* indium(II) selenide (space group No. 58): DFT (r2SCAN) incompressibility 25 GPa [measured: InSe (γ, R3m): bulk modulus 24 GPa (single crystal, single-crystal XRD)]
* LiScNiPb (space group No. 216): rVV10 directionally averaged hole effective mass (harmonic mean) 0.343 m_0, G_Hill 47.81 GPa, aggregate Young's modulus Y (VRH) 119.5 GPa, elastic constant C11 123.5 GPa, elastic constant C12 57.51 GPa
* CaO3 (space group Aea2): DFT (r2SCAN) directionally averaged hole effective mass (harmonic mean) 1.985 m_0
* HfPdCu4 (space group No. 216): DFT-PBEsol ΔHf -0.3 eV per atom
* Zr4PdZn (space group P4/mmm): BLYP (remark: doubtful: it includes the strain energy of another functional's geometry) ΔHf -0.4 eV per atom
* Mg2CdZnSe4 (space group R3m): DFT-PBEsol (remark: doubtful: the gap is so narrow that the bands may be inverted) average electron effective mass 0.22 m_0
* TaPd2 (space group No. 71), uniaxial strain ∥ [001]: -2.25%, transverse dimensions constant: DFT (r2SCAN) (remark: without LO-TO splitting) top zone-centre optical mode 222 1/cm
* Mn3Sn2Al (space group No. 65): DFT-PBEsol (remark: not the ground state) ΔHf 0.1 eV per atom
* scheelite strontium tungsten oxide: DFT-PBEsol volume 14 Å³ per atom
* ReRh3 (space group No. 194): HISS+SOC electronic DOS in a window of about ±0.2 eV centered on the Fermi energy 0.775 states/eV per atom
* InGa3P3As (space group No. 38): GFN1-xTB (tight binding) volume 23 Å³ per atom
* Ca2AgSn (space group No. 123): DFT-PBEsol incompressibility 43 GPa